Calculated properties

When electrons in K3AlF6 (Fm-3m) is calculated with HSE06 + SOC, the Seebeck coefficient at 600 K (doping 1e+18 per cm³) is -507 μV/K, the Seebeck coefficient at 600 K (doping 1e+19 per cm³) is -311 μV/K and the Seebeck coefficient at 600 K (doping 1e+20 per cm³) is -133 μV/K.
We ran r²SCAN+rVV10 on Sr2GeSe2S2 (Ama2, #40) (at T = 600 K) and found that its frequency below which heat is carried (50%) is 32 cm-1 and its frequency below which heat is carried (90%) is 101 cm-1.
We ran r²SCAN+rVV10 on the strontium calcium phosphide Sr2CaP2 (Cmc21, #36) and found that its formation energy is -1.29 eV per atom.
We ran r²SCAN+rVV10 on the barium silver arsenide BaAgAs (P63/mmc, #194) (remark: without LO-TO splitting) and found that its highest zone-center phonon frequency is 165 cm⁻¹.
When holes in Mg2TiTa2N6 (C2/m) is calculated with r²SCAN + SOC (remark: The undoped crystal's own electrons and holes change the coefficient by 10 μV/K or more up to 10¹⁸ per cm³ at 900 K, and the second set's often at heavier doping and lower temperature too. Those values hang on the gap, and on giving electrons and holes the same relaxation time. r2SCAN usually makes a gap too narrow. HSE06 gives these bands a gap of 1.65 eV), the Seebeck coefficient at 900 K (doping 1e+18 per cm³) is 658 μV/K, the Seebeck coefficient at 900 K (doping 1e+19 per cm³) is 525 μV/K, the Seebeck coefficient at 900 K (doping 1e+20 per cm³) is 333 μV/K and the Seebeck coefficient at 900 K (doping 1e+21 per cm³) is 163 μV/K.
We ran r²SCAN + SOC on In2SiTe6 (C2/c, #15) (remark: The undoped crystal's own electrons and holes change the coefficient by 10 μV/K or more up to 10¹⁹ per cm³ at 900 K, and the second set's often at heavier doping and lower temperature too. Those values, of which some even have their sign reversed, hang on the gap, and on giving electrons and holes the same relaxation time. r2SCAN usually makes a gap too narrow. HSE06 gives these bands a gap of 1.22 eV) and found that its undoped Seebeck coefficient with scattering by density of states (600 K) is -522 μV/K and its undoped Seebeck coefficient with scattering by density of states (900 K) is -338 μV/K.
We ran r²SCAN and PBEsol+U on CuCrS2 (copper chromium disulfide) (R3m, #160) and found that its static dielectric constant is 17.2.
When TiW7 intermetallic (Im-3m, #229) is calculated with r²SCAN, the mean linear thermal expansion (1000 K) is 5.1 ppm/K and the mean linear thermal expansion (1300 K) is 5.2 ppm/K.
We ran r²SCAN + SOC on mobile holes (h⁺) in potassium gold sulfide KAuS (Cmcm, #63) and found that its Seebeck coefficient at 600 K (doping 1e+18 per cm³) is 687 μV/K, its Seebeck coefficient at 600 K (doping 1e+19 per cm³) is 489 μV/K, its Seebeck coefficient at 600 K (doping 1e+20 per cm³) is 300 μV/K and its Seebeck coefficient at 600 K (doping 1e+21 per cm³) is 142 μV/K.
We ran r²SCAN + SOC on electrons in In3AsTe3 (Cm) (remark: The undoped crystal's own electrons and holes change the coefficient by 10 μV/K or more up to 10¹⁸ per cm³ at 300 K, up to 10¹⁹ at 600 K and up to 10¹⁹ at 900 K, and the second set's often at heavier doping and lower temperature too. Those values hang on the gap, and on giving electrons and holes the same relaxation time. r2SCAN usually makes a gap too narrow. HSE06 gives these bands a gap of 0.37 eV) and found that its Seebeck coefficient at 900 K (doping 1e+18 per cm³) is -76 μV/K, its Seebeck coefficient at 900 K (doping 1e+19 per cm³) is -106 μV/K and its Seebeck coefficient at 900 K (doping 1e+20 per cm³) is -105 μV/K.
When GeO2 (Ima2) is calculated with r²SCAN (remark: signs depend on the cell's orientation), the piezoelectric stress coefficient (e15) is 0.10 C/m², the piezoelectric stress coefficient (e24) is 0.07 C/m², the piezoelectric stress coefficient (e31) is 0.36 C/m², the piezoelectric stress coefficient (e32) is 0.20 C/m² and the piezoelectric stress coefficient (e33) is -0.29 C/m².
We ran HSE06 + SOC on mobile electrons in C14H26CdN2O12 (P-1, #2) (remark: The electrons are so heavy that they may hop rather than move in bands, which the calculation assumes) and found that its Seebeck coefficient at 300 K (doping 1e+18 per cm³) is -697 μV/K, its Seebeck coefficient at 300 K (doping 1e+19 per cm³) is -498 μV/K, its Seebeck coefficient at 300 K (doping 1e+20 per cm³) is -299 μV/K and its Seebeck coefficient at 300 K (doping 1e+21 per cm³) is -92 μV/K.
We ran r²SCAN on PdBiTeO6 (P-31c, #163) and found that its nearest neighbours (Te–O) is 1.94 Å, its nearest neighbours (Pd–O) is 2.09 Å and its nearest neighbours (Bi–O) is 2.37 Å.
We ran r²SCAN + SOC on holes in cubic perovskite RbMgF3 (Pm-3m) and found that its Seebeck coefficient at 600 K (doping 1e+18 per cm³) is 885 μV/K, its Seebeck coefficient at 600 K (doping 1e+19 per cm³) is 687 μV/K, its Seebeck coefficient at 600 K (doping 1e+20 per cm³) is 488 μV/K and its Seebeck coefficient at 600 K (doping 1e+21 per cm³) is 292 μV/K.
When La2SiO5 (lanthanum monosilicate) (C2/c, #15) (at T = 300 K) is calculated with r²SCAN, the frequency below which heat is carried (50%) is 48 cm-1 and the frequency below which heat is carried (90%) is 215 cm-1.
When the copper scandium oxide Cu3ScO6 (Cmmm, #65) is calculated with r²SCAN, the volume is 10.1 Å³ per atom.
We ran r²SCAN on Al2CO (R-3m) and found that its rms displacement along one axis at 298 K (Al) is 0.060 Å, its rms displacement along one axis at 298 K (C) is 0.060 Å and its rms displacement along one axis at 298 K (O) is 0.066 Å.
We ran r²SCAN + SOC on SnZnCu2Te3Se (Cm, #8) (remark: The undoped crystal's own electrons and holes change the coefficient by 10 μV/K or more up to 10²⁰ per cm³ at 300 K, up to 10²⁰ at 600 K and up to 10²⁰ at 900 K, and the second set's often at heavier doping and lower temperature too. Those values, of which some even have their sign reversed, hang on the overlap, and on giving electrons and holes the same relaxation time. r2SCAN can close a real gap. HSE06 gives these bands a gap of 0.27 eV) and found that its undoped Seebeck coefficient (best conducting, 300 K) is 12 μV/K, its undoped Seebeck coefficient (best conducting, 600 K) is -1 μV/K, its undoped Seebeck coefficient (best conducting, 900 K) is -8 μV/K, its undoped Seebeck coefficient (second, 300 K) is -17 μV/K, its undoped Seebeck coefficient (second, 600 K) is -38 μV/K and its undoped Seebeck coefficient (second, 900 K) is -48 μV/K.
We ran r²SCAN+U on the barium cobalt ruthenium oxide Ba3Co2RuO9 (Cm, #8) (at T = 300 K) and found that its lattice thermal conductivity within one 100 nm grain (a) is 2.9 W/(m K), its lattice thermal conductivity within one 100 nm grain (b) is 2.9 W/(m K) and its lattice thermal conductivity within one 100 nm grain (c) is 3.2 W/(m K).
We ran r²SCAN+U on NiCoGaO4 (P4122) and found that its vibrational free energy (50 K) is 76 meV/atom, its vibrational free energy (100 K) is 75 meV/atom, its vibrational free energy (200 K) is 69 meV/atom, its vibrational free energy (298 K) is 57 meV/atom, its vibrational free energy (600 K) is -15 meV/atom and its vibrational free energy (1000 K) is -164 meV/atom.
We ran r²SCAN+rVV10 on Sr2SiTe2S2 (P21/m) (remark: without LO-TO splitting) and found that its highest zone-center phonon frequency is 504 cm⁻¹.
When Sr2GdBiO6 (P21/c) is calculated with r²SCAN, the mean phonon frequency (Sr) is 129 cm-1, the mean phonon frequency (Gd) is 144 cm-1, the mean phonon frequency (Bi) is 165 cm-1 and the mean phonon frequency (O) is 362 cm-1.
We ran r²SCAN on the silver gallium aluminum selenide Ag2GaAlSe4 (I-4, #82) and found that its band gap's slope at 300 K (by thermal expansion) is -0.08 meV/K, its band gap's zero point shift (by thermal expansion) is -15 meV and its band gap's shift at 300 K (by thermal expansion) is -29 meV.
When the zinc manganese sulfide Zn3MnS4 (P3m1, #156) is calculated with r²SCAN, the mean phonon frequency (Zn) is 148 cm-1, the mean phonon frequency (Mn) is 168 cm-1 and the mean phonon frequency (S) is 267 cm-1.